| Crystal | Space group | System | expt. | Theory | Remark | Result |
|---|---|---|---|---|---|---|
| tetragonal LuPa3N4(001) slab | P4/nmm, #129 | - | - | r2SCAN meta-GGA | - | work function φ 1.63 eV |
| monoclinic BaCuGa | C2/m, #12 | - | - | r2SCAN meta-GGA | - | bulk modulus B0 34 GPa |
| tetragonal Ra3Ge4Se | I4/mcm, #140 | ISPIN = 1 | - | r2SCAN meta-GGA | - | heat of formation -0.99 eV atom⁻¹ |
| monoclinic NpV2O6 | C2/m, #12 | - | - | HSE06 hybrid DFT | - | site magnetic moment (max.) 2.64 μ_B; spontaneous magnetization 0.00 T; E(lowest non-FM order) − E(FM) -2 meV per magnetic atom |
| tetragonal Co2GeO6 | P42/mnm, #136 | - | - | r2SCAN meta-GGA | - | modulus of rigidity 103 GPa; E 274 GPa |
| rhombohedral Ca2Hg5Cd5O10(OH)2Cl2(0001) slab | R3m, #160 | - | - | r²SCAN+rVV10 | - | semilocal ionisation potential IP = E_vac − EV 8.06 eV; semilocal EA 6.53 eV |
| YFeWO6 | Pna21 | - | - | r²SCAN+U | - | theoretical band gap 2.70 eV |
| Mn2Fe2Rh5Hg3 | I-4m2 | - | - | r2SCAN meta-GGA | - | theoretical band gap 0.00 eV |
| Sm2RuSi | Amm2 | - | - | r2SCAN meta-GGA | - | volume per atom 23.0 Å³/atom |
| MoTeO6 | Pc | - | - | r2SCAN meta-GGA | - | modulus of rigidity 85 GPa; E 189 GPa |
| monoclinic Sr3SnSeS3 | Cm, #8 | - | - | HSE06 hybrid DFT | - | theoretical minimum direct band gap 1.28 eV; theoretical SOC-corrected band gap 1.20 eV |
| rhombohedral Ga8SbAs7 | R3m, #160 | - | - | r2SCAN meta-GGA | - | heat of formation -0.41 eV atom⁻¹ |
| orthorhombic Ru7Nb9O32 | Fmm2, #42 | - | - | r2SCAN meta-GGA | - | theoretical band gap 0.00 eV |
| NaYPt6Ag2B2 | P6/mmm | - | - | r2SCAN meta-GGA | - | heat of formation -0.61 eV atom⁻¹ |
| Ba3Y2Ag2O5Te2 | Cmc21 | - | - | TASK | - | theoretical difference between the minimum direct gap and the fundamental gap with the TASK functional 0.00 eV |
| ScZrMo4 | F-43m | - | - | r²SCAN, with faces that a learned potential relaxed and DFT didn't | - | 5 nm particle formation energy from slabs optimized with a machine learning potential rather than DFT 0.333 eV atom⁻¹ |
| BaIrSn2Ge | I4mm | - | - | r2SCAN meta-GGA | - | mass per unit volume 8.53 g/cm^3; energy relative to competing phases -5 meV/atom; E_coh per atom 4.49 eV atom⁻¹; density of states at the Fermi level 0.40 per eV per atom |
| cubic Laves phase LaPt2 | - | - | - | r2SCAN meta-GGA | - | heat of formation -1.16 eV atom⁻¹ |
| Ca2Ir | Fm-3m | - | - | r²SCAN+rVV10 | - | mass per unit volume 5.76 g/cm^3; energy relative to competing phases 155 meV/atom; E_coh per atom 4.19 eV atom⁻¹; density of states at the Fermi level 0.89 per eV per atom |
| orthorhombic CaAl4O7 | Cmcm, #63 | - | CaAl4O7 (monoclinic, C2/c): density = 2.91 g/cm³ | r2SCAN meta-GGA | - | mass per unit volume 3.88 g/cm^3; energy relative to competing phases 101 meV/atom; E_coh per atom 6.25 eV atom⁻¹ |
| triclinic CuTc2O8 | P-1, #2 | - | - | r²SCAN+U+rVV10 | - | theoretical band gap 2.35 eV |
| monoclinic Na6SrCaBi2O10 | C2, #5 | - | - | r²SCAN+rVV10 | - | mass per unit volume 5.29 g/cm^3; energy relative to competing phases 8 meV/atom; E_coh per atom 4.11 eV atom⁻¹ |
| Sc18Co8Ga4GeSi | P4/mmm | - | - | r2SCAN meta-GGA | the magnetic order is undecided | magnetic moment 0.26 μ_B/atom |
| RbPb2IBr4 | I4/mcm | (102) surface, against: water | - | band alignment in G0W0 (on r²SCAN's bands) | about 0.8 eV less on a face of like energy | CBM energy above the H⁺/H₂ redox level at pH 7 (G₀W₀) 0.64 eV; lesser of the water reduction and oxidation margins at pH 7 from G_0W_0 band edges of the most stable face 0.64 eV |
| rhombohedral Y2ScNi2 | R-3, #148 | - | - | r2SCAN meta-GGA | - | bulk modulus B0 69 GPa |
| monoclinic Ti10NbV17S48 | C2/m, #12 | - | - | r2SCAN meta-GGA | the magnetic order is undecided | magnetic moment 0.45 μ_B/atom |
| triclinic RuTe7S4O28 | P1, #1 | - | - | r²SCAN+rVV10 | - | volume per atom 14.1 Å³/atom |
| cubic CaPt3 | Pm-3m, #221 | - | - | r2SCAN meta-GGA | - | volume per atom 16.8 Å³/atom |
| cubic Zr3SnC | Pm-3m, #221 | - | - | r2SCAN meta-GGA | - | heat of formation -0.62 eV atom⁻¹ |
| MgZn2Be2Te5 | P-4m2 | (100) surface | - | r2SCAN meta-GGA | - | γ_surf 0.34 J m-2 |
| BaLaPd2 | Pbcm | - | - | r2SCAN meta-GGA | - | bulk modulus B0 45 GPa |
| monoclinic Bi3SbS6 | P21/m, #11 | - | - | r²SCAN+rVV10 | - | heat of formation -0.42 eV atom⁻¹ |